Crystal; System; Functional; Highest occupied level of the slab (after the step, with any gaseous product gone, relative to vacuum) [eV]; Lowest unoccupied level of the slab (after the step, with any gaseous product gone, relative to vacuum) [eV]; Change in the cell's outward dipole (after the step, with any gaseous product gone, from the surface before the step) [e Å]
α-cristobalite SiO2(101) with 4.9 single silanols per nm²; "reaction O-Hf(OiPr)3* → O-HfH(OiPr)2* + Me2C=O (β-hydride elimination; following O-H* + Hf(OiPr)4 → O-Hf(OiPr)3* + iPrOH; the grafted Hf is bonded to one O and one OH of the surface), 1.63 nm² cell"; r²SCAN+rVV10; -6.60; -1.34; -0.04